Calculated properties

When MoSi2-type Ti$_2$Zn is calculated with HSE06 hybrid DFT, the energy of formation is -0.17 eV/atom. We ran PBEsol+U on ordered Mg$_{0.5}$Zn$_{0.5}$BeS$_2$ (#111) and found that its static permittivity is 7.9. We ran r2SCAN meta-GGA on BaSrCa$_2$As$_2$O (#107) and found that its theoretical band gap is 1.13 eV. We ran DFT (PBEsol) on GaAlSSe2 (Cc) (remark: without LO-TO splitting) and found that its top optical phonon is 468 cm-1. When NaLiSe (#129) is calculated with PET-OMAD-S (machine-learned potential), the shear modulus (Hill average) is 20.66 GPa, the Young's modulus (Hill average) is 50.82 GPa, the elastic constant C11 is 65.71 GPa, the elastic constant C12 is 8.85 GPa, the elastic constant C13 is 19.92 GPa and the elastic constant C33 is 53.64 GPa. We ran r2SCAN+D3(BJ) on SrCaAlTaO$_6$ (#216) and found that its energy of formation is -3.39 eV/atom. We ran vdW-DF3-opt1 on Zr3PdAl3Si2 (P-62m) and found that its energy of formation is -0.74 eV/atom. We ran DFT (PBEsol) on CaAg2Ge2 (I4/mmm) (+2% uniaxial strain along [110]) (remark: without LO-TO splitting) and found that its top optical phonon is 259 cm-1.